First-principles data

1. m-ZrO2, N_O, ground-state configuration in each charge state: DFT-HSE06 (remark: not checked against measurements) defect relaxation volume in charge state -1 at EF = E_VBM 2.0 Å3, relaxation volume of the defect with charge -1, electron chemical potential at the CBM 2.5 Å3, dE_f/dε_∥ ((001) biaxial strain, tension positive, charge state -1, EF = E_VBM) -73 meV/%, linear coefficient of E_f(ε) for uniaxial stress in the [100] direction, ε > 0 in tension, charge state -1, εF at the VBM -51 meV/%
2. Rh, (V_Rh + Ag_Rh) complex, lowest-energy state along the hop path: DFT-r2SCAN (remark: the same calculation in PBEsol missed its lab check) V_rel -1.7 Å3
3. wurtzite AlN in P63mc, Si on Al's site next to a vacancy of Al, in the lowest form on its migration path: DFT-r2SCAN (remark: a rival form or path lies close; not checked against measurements) defect relaxation volume in charge state -2 at EF = E_VBM 1.7 Å3, relaxation volume of the defect with charge -2, electron chemical potential at the CBM -11.8 Å3
4. zinc blende SiGe, V_Si, ordered alloy, ground-state structure in each charge state: DFT-r2SCAN (remark: the spin is unsure; not checked against measurements) relaxation volume ΔV_rel of the 0 charge state -15.7 Å3, biaxial strain coefficient of the defect formation energy ((001) plane, tensile positive), lowest value over all orientations, charge state 0 21 meV/%, maximum dE_f/dε over defect orientations for biaxial tensile strain in the (001) plane, charge state 0 281 meV/%, lowest slope of formation energy vs. tensile strain among defect orientations, uniaxial stress along [110], charge 0 10 meV/%, rate of change of the formation energy with uniaxial-stress tensile strain along [110], q = 0, highest value over orientations 136 meV/%